(001)-oriented cobalt antimony sulfide surface (space group No. 198), 5.8 Å film | revPBE (remark: doubtful: it includes the strain energy of another functional's geometry) | surface energy γ 0.9 J m-2
(10-10)-oriented wurtzite gallium antimonide surface, 3.7 Å film | PBE+D3(BJ) (remark: doubtful: it includes the strain energy of another functional's geometry) | surface energy γ 0.5 J m-2
(100)-oriented SnCuMn2 surface (space group No. 40), 6.4 Å film | DFT-LDA (remark: doubtful: it includes the strain energy of another functional's geometry) | surface energy γ 1.5 J m-2
(010)-oriented W3GeSi5 surface (space group No. 8), 6.8 Å film | DFT (PBEsol) | surface energy γ 2.4 J m-2
(11-20)-oriented ordered Cd0.5Hg0.5Se0.5Te0.5 surface (space group No. 156), 9.1 Å film | PBEsol+D3(BJ) (remark: doubtful: it includes the strain energy of another functional's geometry) | surface energy γ 0.4 J m-2
(10-10)-oriented ThNa2F6 surface (space group No. 189), 20.7 Å film | r2SCAN+D4 (remark: doubtful: it includes the strain energy of another functional's geometry) | surface energy γ 0.4 J m-2
(10-10)-oriented V3Ta2Si surface (space group No. 194), 12.7 Å film | PET-OMat-S (machine-learned potential) | surface energy γ 2.6 J m-2
BaPd2SbBi (space group Pmm2), (010) surface, 12.2 Å film | DFT (PBEsol) (remark: doubtful: it includes the strain energy of another functional's geometry) | surface energy γ 0.8 J m-2